First-principles data

formula & symmetry & case & functional & remark & result \\
\hline
(010)-oriented NiVGe surface & P21/m & 6.1 Å slab & GGA-PBEsol & - & surface energy per unit area 2.21 J m⁻² \\
AlIn2Sb3 & Imm2 & - & HSE06@PBE & - & calculated energy gap 0.78 eV \\
CoMo2Nb2Ti & I4/mmm & - & HSE & - & calculated energy gap 0.00 eV \\
(100)-oriented ThCr2Si2-type Fe2TbGe2 surface & I4/mmm & 7.9 Å slab & BEEF-vdW & doubtful: it includes the strain energy of another functional's geometry & surface energy per unit area 1.48 J m⁻² \\
(100)-oriented Sn4CoMn surface & I422 & 12.9 Å slab & DFT-LDA & - & net spin moment 0.47 Bohr magnetons per atom \\
TaV2Fe3 & P4/mmm & - & DFT-LDA & - & calculated energy gap 0.00 eV \\
AlIrTcTa & F-43m & - & GGA-PBEsol & - & E_form -0.70 eV/atom \\
Ag2AuSr & R3m & - & HSE12s & - & average DOS within approximately ±0.2 eV of the Fermi level 0.286 states/eV per atom; average v_F 9.169 10⁵ m/s \\
(11-20)-oriented HfMgAs2 surface & R3m & 7.6 Å slab & PET-OMAD-S (machine-learned potential) & - & surface energy per unit area 0.97 J m⁻² \\
Ni3Pt & Cmmm & neutral Ni vacancy defect (Vac_{Ni}) (site 2 of 3), 32-atom supercell & r2SCAN+rVV10 & - & average DOS within approximately ±0.4 eV of the Fermi level 1.100 states/eV per atom; spin polarization P close to the Fermi level -71.60 %; total magnetic moment per cell 21.72 Bohr magnetons; highest spin magnetic moment among all atomic sites 0.907 Bohr magnetons \\
Al4PAsSb2 & Amm2 & - & r2SCANh & - & calculated energy gap 1.45 eV \\
TaW2 & C2/m & (001) surface, 18.2 Å film & vdW-DF-cx & - & E_vac − E_F 3.36 eV \\